1. hexagonal chromium mononitride (No. 194): r²SCAN solar absorptance at zero transmittance 55 %, visible light transmittance of a 10 nm film 25 %, average interband ε₂ between 800 and 2500 nm 16